Computed values

According to DFT-PBEsol, Ga$_2$Al$_3$ in #166 has an a of 2.899 Å and a c of 34.17 Å.
According to DFT-r2SCAN, PtPdAg$_{14}$ in #38 has an a of 9.456 Å, a b of 5.799 Å and a c of 9.901 Å.
According to DFT-r2SCAN, TaMoC2 in P3 has an a of 5.258 Å and a c of 5.843 Å.
According to DFT-r2SCAN, WSi$_2$O$_6$ in #15 has an a of 9.875 Å, a b of 8.536 Å and a c of 5.097 Å.
At the DFT-r2SCAN level, Sc substituting for Zr (7-fold site) in Zr5InPb3 in P63/mcm (1 in 20) shows an a of 8.904 Å, a c of 6.019 Å, an average nearest-neighbor distance at the 7-coordinate dopant site of 3.022 Å and a volume change per atom of 0.071 %.
At the DFT-r2SCAN level, IrGaGe$_2$ in #63 shows an a of 3.922 Å, a b of 8.567 Å, a c of 7.866 Å, a density ρ of 10.23 g cm⁻³, an avg. NN distance r$_{NN}$ of 2.503 Å and a shortest nearest-neighbor distance of 2.490 Å.
At the DFT-r2SCAN level, PdAu2Al6 in Immm shows an a of 4.234 Å, a b of 5.977 Å, a c of 12.67 Å, a density ρ of 6.861 g cm⁻³, an avg. NN distance r$_{NN}$ of 2.557 Å and a shortest nearest-neighbor distance of 2.537 Å.
At the DFT-r2SCAN level, YZr$_3$C$_2$S$_2$ in #156 shows an a of 3.483 Å and a c of 12.41 Å.